Formula; Space group; System; Method; Result
InGa7Sb8; F-43m, cubic; fluorine at an interstitial site; the study of a defect (r²SCAN+rVV10, against HSE06's band edges); "ΔE_f of the defect at midgap under optimal growth conditions for its formation 1.17 eV; midgap interstitial formation energy E_form relative to the elemental phase -2.62 eV"
Mg2Sn2AsP3; C2, monoclinic; nitrogen at the phosphorus position; the study of a defect (r²SCAN+rVV10, against HSE06's band edges); "ΔE_f of the defect at midgap under optimal growth conditions for its formation 1.75 eV; defect formation energy E_f (most stable site, E_F at mid-gap, growth conditions favoring the defect) 1.75 eV"
Sn3O4; P21/c; Sb on Sn's site; the study of a defect (r²SCAN+rVV10, against HSE06's band edges); ΔE_f of the defect at midgap under optimal growth conditions for its formation 0.70 eV
Be2Sn2AsP3; C2, monoclinic; nickel at the tin position; the study of a defect (r²SCAN, against HSE06's band edges); "ΔE_f of the defect at midgap under optimal growth conditions for its formation 1.95 eV; defect formation energy E_f (most stable site, E_F at mid-gap, growth conditions favoring the defect) 1.95 eV"
Ba3Te2O9; P63/mmc, hexagonal; potassium at the barium position; the study of a defect (r²SCAN, against HSE06's band edges, with one trapped carrier's self-interaction removed); "ΔE_f of the defect at midgap under optimal growth conditions for its formation 0.43 eV; defect formation energy E_f (most stable site, E_F at mid-gap, growth conditions favoring the defect) 0.43 eV"
Bi2O2S; Pnnm; F on O's site; the study of a defect (r²SCAN, against HSE06's band edges); ΔE_f of the defect at midgap under optimal growth conditions for its formation -0.33 eV
HfTiO4; P21212, orthorhombic; lithium at an interstitial site; the study of a defect (r²SCAN, against HSE06's band edges, with one trapped carrier's self-interaction removed); "ΔE_f of the defect at midgap under optimal growth conditions for its formation -1.17 eV; midgap interstitial formation energy E_form relative to the elemental phase -2.92 eV"
GaGe2Sb; I-42d; interstitial Ni; the study of a defect (r²SCAN+rVV10, against HSE06's band edges); "ΔE_f of the defect at midgap under optimal growth conditions for its formation 1.79 eV; midgap interstitial formation energy E_form relative to the elemental phase 1.22 eV"
Cs2Sn2ICl5; Amm2, orthorhombic; selenium at the chlorine position; the study of a defect (r²SCAN+rVV10, against HSE06's band edges); "ΔE_f of the defect at midgap under optimal growth conditions for its formation -0.13 eV; defect formation energy E_f (most stable site, E_F at mid-gap, growth conditions favoring the defect) -0.13 eV"
Bi2MoO6; Aea2, orthorhombic; germanium at an interstitial site; the study of a defect (r²SCAN, against HSE06's band edges, with one trapped carrier's self-interaction removed); "ΔE_f of the defect at midgap under optimal growth conditions for its formation -0.42 eV; midgap interstitial formation energy E_form relative to the elemental phase -1.19 eV"
luzonite-type In3GaAs4; P-43m, cubic; carbon at an interstitial site; the study of a defect (r²SCAN+rVV10, against HSE06's band edges); "ΔE_f of the defect at midgap under optimal growth conditions for its formation 4.39 eV; midgap interstitial formation energy E_form relative to the elemental phase 4.39 eV"
Hg3CdSe4; Pmn21, orthorhombic; nickel at an interstitial site; the study of a defect (r²SCAN, against HSE06's band edges); "ΔE_f of the defect at midgap under optimal growth conditions for its formation 0.55 eV; midgap interstitial formation energy E_form relative to the elemental phase 0.32 eV"
Lu3Ga5O12; Ia-3d, cubic; gallium interstitial; the study of a defect (r²SCAN, against HSE06's band edges, with one trapped carrier's self-interaction removed); "ΔE_f of the defect at midgap under optimal growth conditions for its formation 2.10 eV; midgap interstitial formation energy E_form relative to the elemental phase 2.10 eV"
HgGa4P4Se; R3m, rhombohedral; beryllium at the gallium position; the study of a defect (r²SCAN, against HSE06's band edges); ΔE_f of the defect at midgap under optimal growth conditions for its formation 0.28 eV
Pb2MgO5; Cmcm, orthorhombic; bismuth at the lead position; the study of a defect (r²SCAN, against HSE06's band edges); "ΔE_f of the defect at midgap under optimal growth conditions for its formation -0.71 eV; defect formation energy E_f (most stable site, E_F at mid-gap, growth conditions favoring the defect) -0.71 eV"
Mg3HgS4; P-43m, cubic; carbon at an interstitial site; the study of a defect (r²SCAN, against HSE06's band edges); "ΔE_f of the defect at midgap under optimal growth conditions for its formation 4.97 eV; midgap interstitial formation energy E_form relative to the elemental phase 4.97 eV"